Calculated properties

Task: estimate the DFT (LDA) result for AcAgOSe (P4/nmm).
Answer: elastic tensor component C13 60.16 GPa, elastic tensor component C33 87.16 GPa, elastic tensor component C44 39.20 GPa, ν_VRH 0.294, polycrystalline P-wave velocity 3.826 km s⁻¹ and vt (polycrystal) 2.065 km s⁻¹

Q: What does DFT-PBEsol give for Mo2PtRh (I4/mmm)?
A: The elastic tensor component C13 is 200.3 GPa, the elastic tensor component C33 is 507.4 GPa, the elastic tensor component C44 is 206.1 GPa, the direction-averaged ωp is 6.831 eV, the intraband plasma frequency ωp (E ∥ ab) is 7.151 eV and the Drude plasma frequency for light polarized along c is 6.141 eV.